MACE-MPA-0 (machine-learned potential) predicts that wurtzite AlAs has a relative energy vs. the sphalerite-type polymorph of 0.32 meV atom⁻¹.